First-principles data

crystal, system, method, remark, result
(101)-oriented α-cristobalite SiO2 with 4.9 single surface silanol groups per square nanometer, "etch step (*O)2SiF2 + CH3F(g) → (*O)SiF3 + *OCH3 (CH3F breaking the Si-O back bond; once the site has reacted with 1 HF), simulation cell of 1.63 nm²", transition-state theory on RPBE//r²SCAN+rVV10, r2SCAN+rVV10 missed its lab check on barriers, log₁₀ of the barrier-crossing rate (s⁻¹ per free site) from the gas phase at 25 °C and 1 Torr -45.1; log₁₀ of the barrier-crossing rate (s⁻¹ per free site) from the gas phase at 250 °C and 1 Torr -25.0; log₁₀ of the barrier-crossing rate (s⁻¹ per free site) from the gas phase at 600 °C and 1 Torr -14.0
hydrogen-passivated silicon (110) surface, "reaction PH3(g) + H* → PH2* + H2(g) (exchange with a surface group; the two bonds swap partners) at a surface Si atom, A = 1.25 nm² per surface cell", transition-state theory on rev-vdW-DF2//r²SCAN+rVV10, not checked against measurements, "log10 r (r in s⁻¹ per free site), from the gas phase at 1 Torr and 400 °C -11.6; log10 r (r in s⁻¹ per free site), from the gas phase at 1 Torr and 600 °C -8.2; log10 r (r in s⁻¹ per free site), from the gas phase at 1 Torr and 800 °C -6.0; log10 r (r in s⁻¹ per free site), from the gas phase at 1 Torr and 1000 °C -4.4"
dimerized Ge(100)-(2×1) with one terminal Ge-H bond per dimer atom, "etch step (*Ge)2(*GeH)GeH + CF2(g) → (*Ge)2GeH-CF2-*GeH (CF2 inserting into the Ge-Ge dimer bond), simulation cell of 1.28 nm²", transition-state theory on HSE06-D3(BJ)//r²SCAN+rVV10 with a ωB97M-V cluster correction, r2SCAN+rVV10 missed its lab check on barriers, "log₁₀ of the barrier-crossing rate (s⁻¹ per free site) from the gas phase at 25 °C and 1 Torr -15.9; log₁₀ of the barrier-crossing rate (s⁻¹ per free site) from the gas phase at 250 °C and 1 Torr -8.5; log₁₀ of the barrier-crossing rate (s⁻¹ per free site) from the gas phase at 600 °C and 1 Torr -4.4; log10 k (k in s⁻¹, reaction from the adsorbed state, 25 °C) -7.7"
"a-Al2O3 surface, F surface density 7.2 nm⁻²", "ligand transfer F* + TiCl4 → Cl* + TiFCl3, which hands Cl to a top Al atom (originally bonded to 2 O and 2 F), surface area of 1.11 nm² per cell", transition-state theory on rev-vdW-DF2//r²SCAN+rVV10, "r2SCAN+rVV10 missed its lab check on barriers; a higher saddle may lie on the way; a lower path may exist; much of the barrier may be the way back from a partly reacted state; one patch of a glass that a learned potential made; the products lie above the transition state; the surface is metastable, as it has a lower form", "log10 r (r in s⁻¹ per free site) from the gas phase at 1 Torr, 150 °C -0.1; log10 r (r in s⁻¹ per free site) from the gas phase at 1 Torr, 250 °C 0.0; log10 r (r in s⁻¹ per free site) from the gas phase at 1 Torr, 350 °C 0.0; log10 of the surface reaction rate constant in s⁻¹ at 150 °C, from the adsorbed state 5.7; log10 of the surface reaction rate constant in s⁻¹ at 250 °C, from the adsorbed state 7.2; log10 of the surface reaction rate constant in s⁻¹ at 350 °C, from the adsorbed state 8.2"
(2×1) phase of H-covered Si(001), "reaction SiHCl(g) + H* → SiH2Cl* (insertion in a surface bond) at a surface Ge atom next to Ge, A = 2.36 nm² per surface cell", transition-state theory on ωB97M-V//r²SCAN+rVV10 with a CCSD(T) cluster correction, not checked against measurements; a lower path may exist, "log10 r (r in s⁻¹ per free site), from the gas phase at 1 Torr and 400 °C 4.7; log10 r (r in s⁻¹ per free site), from the gas phase at 1 Torr and 600 °C 4.2; log10 r (r in s⁻¹ per free site), from the gas phase at 1 Torr and 800 °C 3.9; log10 r (r in s⁻¹ per free site), from the gas phase at 1 Torr and 1000 °C 3.7; log10 of the surface reaction rate constant in s⁻¹, starting from the adsorbed state, at 400 °C 11.4; log10 of the surface reaction rate constant in s⁻¹, starting from the adsorbed state, at 600 °C 11.9"
amorphous Si3N4 with 4.3 NH2 and 4.3 NH per nm², "etch step (*N)2SiF2 + H2O(g) → (*N)SiF2(OH) + *NH (H2O breaking the Si-N back bond; once the site has reacted with 1 HF), at the Si that starts bonded to F at 1.59, F at 1.61, N at 1.73 and N at 1.75 Å, whose 1.73 Å bond breaks, 1.16 nm² cell", transition-state theory on HSE06-D3(BJ)//r²SCAN+rVV10, "r2SCAN+rVV10 missed its lab check on barriers; its edge-sharing tetrahedra may be unusually reactive; one patch of a glass that a learned potential made; one site of one small amorphous model; the surface is metastable, as it has a lower form", "log₁₀ of the barrier-crossing rate (s⁻¹ per free site) from the gas phase at 25 °C and 1 Torr -18.6; log₁₀ of the barrier-crossing rate (s⁻¹ per free site) from the gas phase at 250 °C and 1 Torr -9.9; log₁₀ of the barrier-crossing rate (s⁻¹ per free site) from the gas phase at 600 °C and 1 Torr -5.1; log10 k (k in s⁻¹, reaction from the adsorbed state, 25 °C) -15.5; log10 k (k in s⁻¹, reaction from the adsorbed state, 250 °C) -3.8; log10 k (k in s⁻¹, reaction from the adsorbed state, 600 °C) 2.4"
"hydroxylated monoclinic HfO2(001), with 7.6 bridging OH per nm²", "reaction O-H* + GaMe3 → O-GaMe2* + CH4 (first ligand exchange), in-plane supercell area of 1.06 nm²", transition-state theory on r²SCAN+rVV10, this method missed its lab check on barriers, log10 of the barrier-crossing rate in s⁻¹ per vacant site from the gas phase at 400 °C and 1 Torr 4.5; base-10 logarithm of the forward reaction rate constant (s⁻¹) from the adsorbed complex at 100 °C 6.0; base-10 logarithm of the forward reaction rate constant (s⁻¹) from the adsorbed complex at 200 °C 7.5; base-10 logarithm of the forward reaction rate constant (s⁻¹) from the adsorbed complex at 300 °C 8.4; base-10 logarithm of the forward reaction rate constant (s⁻¹) from the adsorbed complex at 400 °C 9.1
"4H-polytype SiC, (0001) surface with bilayer steps, remaining dangling bonds terminated by H", "reaction H(g) + F* → HF(g) (abstraction by a radical) at a surface C atom at a step's edge, with an H-terminated C neighbour, 2.62 nm² supercell", transition-state theory on HSE06-D3(BJ)//r²SCAN+rVV10, r2SCAN+rVV10 missed its lab check on barriers; a barrierless path may exist, "log10 r (r in s⁻¹ per free site), from the gas phase at 1 Torr and 1100 °C 3.1; log10 r (r in s⁻¹ per free site), from the gas phase at 1 Torr and 1350 °C 3.6; log10 r (r in s⁻¹ per free site), from the gas phase at 1 Torr and 1600 °C 3.9"
otherwise clean GaAs(110) surface, "reaction AsH3(g) + CH3* → AsH2* + CH4(g) (exchange with a surface group; the molecule's H atom bonds to the surface group's C atom, and the rest of the molecule stays on the surface) at a surface Ga atom, with an H-terminated As neighbour, 1.35 nm² supercell", transition-state theory on r²SCAN+rVV10, not checked against measurements; the barrier may be largely the molecule's release from another site, "log10 r (r in s⁻¹ per free site), from the gas phase at 1 Torr and 400 °C -6.1; log10 r (r in s⁻¹ per free site), from the gas phase at 1 Torr and 550 °C -4.6; log10 r (r in s⁻¹ per free site), from the gas phase at 1 Torr and 700 °C -3.5; log10 of the surface reaction rate constant in s⁻¹, starting from the adsorbed state, at 400 °C -0.8; log10 of the surface reaction rate constant in s⁻¹, starting from the adsorbed state, at 550 °C 1.5; log10 of the surface reaction rate constant in s⁻¹, starting from the adsorbed state, at 700 °C 3.1"